First-principles data

formula  symmetry  case  theory  remark  photon energy at which the absorption coefficient reaches 1 μm⁻¹ [eV]
CuK2Sb  #63  gap: HSE06, wavelength: 589, thickness: 500  r2SCAN with independent particles and HSE06's gap, where absorption reaches 1 per μm  by direct transitions alone, 0.46 eV above the indirect gap  2.21
BaIn2Sb4  Pnma  -  r2SCAN+rVV10 with independent particles and HSE06's gap, where absorption reaches 1 per μm  by direct transitions alone, 0.32 eV above the indirect gap  0.88
FeCuO3  #148  gap: HSE06, wavelength: 589, thickness: 500  r2SCAN+U with independent particles and HSE06's gap, where absorption reaches 1 per μm  by direct transitions alone, 0.09 eV above the indirect gap  1.82
Zn3Cu6As4S12  #1  -  r2SCAN+rVV10 with independent particles and HSE06's gap, where absorption reaches 1 per μm  -  1.80
TiHf3Pb4O12  #6  gap: own, wavelength: 589, thickness: 500  r2SCAN with independent particles and r2SCANh's gap, where absorption reaches 1 per μm  by direct transitions alone, 0.13 eV above the indirect gap  4.10
GaZn2O2N  #36  -  r2SCAN with independent particles and HSE06's gap, where absorption reaches 1 per μm  -  2.72
ordered Sc0.5In0.5N  #33  -  r2SCAN with independent particles and HSE06's gap, where absorption reaches 1 per μm  by direct transitions alone, 0.46 eV above the indirect gap  3.52
Te2Se  #186  -  an independent-particle absorption spectrum (r2SCAN, shifted to G0W0's gap)  by direct transitions alone, 0.07 eV above the indirect gap  0.79